crystal  space group  case  functional  remark  result
hydroxylated (010) face of beta-Ga₂O₃ bearing 5.8 terminal and 5.8 bridging OH groups per square nanometer  -  surface Ga atom (bonded to 4 O, and to 2 O of the adsorbate; 1.9 Å below the adsorbate-free surface's top heavy atom) beside the adsorbed product of the step OH* + HCOOH → O2CH* + H2O, coverage 0.73 × 10¹⁴ cm⁻²  r²SCAN on r²SCAN+rVV10 geometries  the product may have lower forms  ground-state q_Bader(Ga) 1.98 e; final-state partial charge on Ga from Bader analysis, including the charge of the core hole 2.38 e
an extra Ga atom in amorphous Ni50Zr50  -  relaxed from the largest voids, mean over sites  DFT (r2SCAN)  a learned potential made the glass  q_Bader(Ga) at the energy minimum -0.74 e; Bader volume of Ga at its equilibrium site 17.9 Å3; magnetic moment of Ga at rest (not at a saddle point) 0 μB; d_min(Ga–X) at rest, X = any neighbouring atom 2.36 Å
GaP  -  Cl_{P} defect, in the q = 0 charge state  DFT (r2SCAN)  -  QTAIM charge of a single Ga atom 4.3 Å away from the defect centre 0.79 e; average partial charge from Bader analysis of 2 phosphorus atoms 4.6 Å away from the defect center -0.80 e
HfN  Fm3̄m  Ga diffusion via vacancies, substitutional on the N site, paired with V_N  DFT (r2SCAN)  -  Bader charge on Ga in the most stable configuration -1.74 e; Ga magnetic moment in the lowest-energy configuration 0 μB; relaxation volume Ω_rel of the lowest-energy state 13.7 Å3; shortest Ga-Hf distance in the lowest-energy state 2.42 Å
GaN  -  K_{Ga} defect, charge -2, atom: Ga with 4 N at 1.86 to 1.98 Å, 3.2 Å from the defect  DFT (r2SCAN)  -  Ga Bader charge q (ground state) 1.61 e; Ga Bader charge variation ΔQ with respect to the perfect lattice 0.00 e
GaAs  -  Ag_{Ga} defect, charge -2, atom: Ga with 4 As at 2.40 to 2.47 Å, 4.0 Å from the defect  DFT (r2SCAN)  -  Ga Bader charge q (ground state) 0.66 e; Ga Bader charge variation ΔQ with respect to the perfect lattice -0.01 e
TaN  P6̄m2  Gaᵢ migration  DFT (r2SCAN)  -  Bader charge on Ga in the most stable configuration -0.43 e; Ga magnetic moment in the lowest-energy configuration 0 μB; relaxation volume Ω_rel of the lowest-energy state 22.7 Å3; shortest Ga-N distance in the lowest-energy state 1.86 Å; shortest Ga-Ta distance in the lowest-energy state 2.38 Å
HfZrO4  Pc  Al on Hf's site next to Ga on Hf's site, polar orthorhombic phase, Hf and Zr in alternate (001) planes, charge -2, atom: Ga with 6 O at 1.94 to 2.28 Å, part of the defect  DFT (r2SCAN)  -  Ga Bader charge q (ground state) 1.97 e
VN  P6̄m2  Ga_{V} defect  DFT (r2SCAN)  -  q_Bader(Ga) 1.45 e; local magnetic moment on Ga 0.04 μB; V_rel 2.8 Å3; closest Ga-N contact 2.12 Å; closest Ga-V contact 2.64 Å
gallium interstitial in amorphous MoN  -  largest interstitial voids as initial sites, relaxed, arithmetic mean over sites  DFT (r2SCAN)  a learned potential made the glass  Bader charge of Ga at the saddle point of the lowest-barrier hop 0.98 e; Bader volume of Ga at the transition state of the easiest hop 11.3 Å3; local magnetic moment of Ga at the transition state of the lowest-barrier jump 0 μB; shortest interatomic distance to Ga at the saddle point of the minimum-barrier jump 1.95 Å
Ge  -  Bi_{Ge}-Ga_{Ge} complex, at the measured lattice, charge 0, atom: Ga with 3 Ge at 2.40 Å and 1 Bi at 2.68 Å, part of the defect  DFT (r2SCAN)  -  Ga Bader charge q (ground state) 0.32 e
baddeleyite (ZrO₂)  -  Cl_{O}-Ga_{Zr} complex, charge -2, on the O site with 3 Zr at 2.05 to 2.16 Å, atom: Ga with 3 O at 1.89 to 2.24 Å, 1 Cl at 2.54 Å and 1 Zr at 2.87 Å, part of the defect  DFT (r2SCAN)  -  Ga Bader charge q (ground state) 0.89 e
TiN  Fm3̄m  Gaᵢ migration  DFT (r2SCAN)  -  net Bader charge of the Ga atom in the transition state 1.11 e; Ga magnetic moment at the saddle point 0 μB; transition-state relaxation volume 22.4 Å3; shortest Ga–N separation in the transition-state geometry 1.79 Å; shortest Ga–Ti separation in the transition-state geometry 2.13 Å
OH-terminated anatase TiO₂(001) (4.7 terminal OH nm⁻²)  -  Ga atom (in C2H6Ga; bonded to 2 C, and to 2 O of the surface) of the adsorbed product of the step O-H* + GaMe3 → O-GaMe2* + CH4, coverage 0.78 × 10¹⁴ cm⁻²  r²SCAN on r²SCAN+rVV10 geometries  the real surface's full reconstruction is left out; the product may have lower forms  ground-state q_Bader(Ga) 1.47 e; final-state partial charge on Ga from Bader analysis, including the charge of the core hole 1.79 e; Bader electron gain ΔN of the adsorbate in response to core ionization (overestimates the transferred charge) 0.24
V₂N  P3̄1m  Ga_{N} defect, lowest-energy inequivalent site  DFT (r2SCAN)  -  q_Bader(Ga) -1.15 e; local magnetic moment on Ga 0 μB; V_rel 15.4 Å3; closest Ga-V contact 2.29 Å; closest Ga-N contact 2.90 Å
Ta4N5  I4/m  Ga migration by the interstitial mechanism  DFT (r2SCAN)  -  Bader charge on Ga in the most stable configuration 1.72 e; Ga magnetic moment in the lowest-energy configuration 0 μB; relaxation volume Ω_rel of the lowest-energy state 6.0 Å3; shortest Ga-N distance in the lowest-energy state 2.08 Å
TiSi₂  Cmcm  Ga diffusion via vacancies, Si-site substitution plus Si vacancy, a < c < b cell convention  DFT (r2SCAN)  -  net Bader charge of the Ga atom in the transition state -0.18 e; Ga magnetic moment at the saddle point 0 μB; transition-state relaxation volume -2.6 Å3; shortest Ga–Si separation in the transition-state geometry 2.50 Å; shortest Ga–Ti separation in the transition-state geometry 2.68 Å
TaSi₂  P6₂22  Ga_{Ta} defect  DFT (r2SCAN)  -  q_Bader(Ga) 0.33 e; local magnetic moment on Ga 0 μB; V_rel 2.5 Å3; closest Ga-Si contact 2.53 Å; closest Ga-Ta contact 2.91 Å
NbC  Fm3̄m  Ga diffusion via vacancies, substitutional on the Nb site, paired with V_Nb  DFT (r2SCAN)  -  net Bader charge of the Ga atom in the transition state 1.24 e; Ga magnetic moment at the saddle point 0 μB; transition-state relaxation volume 4.5 Å3; shortest Ga–C separation in the transition-state geometry 2.00 Å; shortest Ga–Nb separation in the transition-state geometry 2.58 Å